Within r²SCAN+rVV10, a S dopant on an As site in orthorhombic CsKAs2P [#69] (site fraction 1/12) is found to have a calculated largest eigenvalue gap in the neighborhood of the Fermi level of 0.216 eV and a calculated E_LUMO − E_HOMO of 0.171 eV. A sheet of SiSSe [P21/c] (2 layers) was studied in mTASK, where its conduction band minimum below the vacuum level equals 2.2 eV. Within HISS, monoclinic RbVOBr4 [#5] (remark: doubtful) is found to have a calculated largest eigenvalue gap in the neighborhood of the Fermi level of 2.492 eV. A sheet of WMo3ReS10 [Cm] (2 layers) was studied in HISS, where its average DOS within approximately ±0.2 eV of the Fermi level equals 0.061 states/eV per atom. Within HISS, a slab cut parallel to the (010) plane of AcLaS4 (~8 Å thick, indexed on the ordered crystal's axes) is found to have a conduction band minimum below the vacuum level of 2.3 eV. Within r2SCAN, a neutral Sc interstitial in Sc3RuGa3Ge2 [P31m] (54-atom cell) is found to have a maximum change in position of a host atom of 2.691 Å. The (100) surface of RbKCaH4 [I4mm] (11.0 Å film) was studied in HSE06, where its separation of the film's two opposite outermost atomic planes equals 9.094 Å and its shortest nearest-neighbor distance equals 2.186 Å. rhombohedral CdZn4Se4Te(11-20) [#160] (6.1 Å thick film) was studied in HSE06, where its conduction band minimum below the vacuum level equals 3.5 eV. A neutral Ta-on-Mo antisite in orthorhombic Ta7Mo [#47] (Mo-rich limit, 32-atom supercell) was studied in HSE06 (remark: doubtful: it includes the strain energy of another functional's geometry), where its defect formation energy equals 0.5 eV. Within HISS, monoclinic Na5H4F [#12] is found to have an electron band mass of 0.55 m_0. Within r2SCAN, the (100) surface of ScAlGe [Cmcm] (9.8 Å film) is found to have a workfunction of 3.9 eV. hexagonal ZrRh3Ge2(10-10) [#194] (11.0 Å thick film) was studied in HSE06, where its average DOS within approximately ±0.2 eV of the Fermi level equals 0.317 states/eV per atom. Within LDA, a neutral Al-on-Mn antisite in tetragonal ScMn4Al8 [#139] (26-atom simulation cell, with respect to the elemental phases) (remark: doubtful: it includes the strain energy of another functional's geometry) is found to have a defect formation energy of 0.1 eV. A Ru dopant on a Pd site in trigonal TiPdGe [#157] (site fraction 1/9) was studied in SCAN+rVV10 (remark: doubtful: it includes the strain energy of another functional's geometry), where its energy of substitution equals 0.3 eV. Within HSE06, a neutral vacancy on the Ge sublattice (next to 3 Ni and 6 Ta) in hexagonal TaNiGe [#189] (supercell of 27 atoms) is found to have an average DOS within approximately ±0.4 eV of the Fermi level of 0.421 states/eV per atom. Within r2SCAN, a Ni dopant on a Co site in tetragonal V6MnCo [#123] (site fraction 1/4) is found to have an energy of substitution of 0.2 eV. rhombohedral GeSb2Se2Te2(10-11) [#166] (10.6 Å thick film) was studied in PBEsol, where its conduction band minimum below the vacuum level equals 4.5 eV. Within PET-OMAD-S (machine-learned potential), orthorhombic Zr3PtN [#63] is found to have a lowest q = 0 optical phonon frequency ν_opt (minus sign if imaginary) of 80.73 1/cm. Within r2SCAN, a Fe dopant on a Pt site in tetragonal Ru5Pt4 [#139] (site fraction 1/12) is found to have a length of lattice vector a of 8.159 Å, a c lattice constant of 3.833 Å, an average distance from the impurity site to the 12 nearest atoms of 2.709 Å and a lattice volume change on a per-atom basis of -0.612 %. tetragonal CaHf4Zn5 [#123] was studied in PBEsol (remark: without LO-TO splitting), where its highest phonon wavenumber at q = 0 (without LO–TO splitting) equals 207 1/cm. Within r2SCAN, a neutral Mg vacancy in MgMo4Ir5 [P4/mmm] (40-atom cell) is found to have an average DOS within approximately ±0.4 eV of the Fermi level of 0.664 states/eV per atom. orthorhombic SnGeSSe(1 0 0) [#59] (4.0 Å thick film) was studied in HSE06, where its calculated VBM–CBM gap equals 1.7 eV. rhombohedral In3FeIr4O14 [#166] was studied in PBEsol+DMFT, where its largest screened d-shell local moment in the paramagnetic phase equals 4.702 μB and its largest instantaneous d-shell moment m_inst equals 4.736 μB. A neutral vacancy on the O sublattice (site 1 of 2) in monoclinic Ba6NO3F2 [#12] (36-atom simulation cell, with respect to the elemental phases) was studied in r2SCAN, where its defect formation energy equals 6.4 eV.